Simulation summary

clean (001) facet of m-WO3, etch step CH2F2(g) → CH2F (on 1 O) + F (on 1 W) (CH2F2 breaking its C-F bond), 1.08 nm^2 surface supercell | r²SCAN+rVV10 | Bader charge of the reacting W atom in the activated complex 3.21 e | Bader charge of the reacting O atom in the activated complex -0.88 e | Bader charge of the reacting C atom in the activated complex 0.95 e | Bader charge of the reacting F atom in the activated complex -0.69 e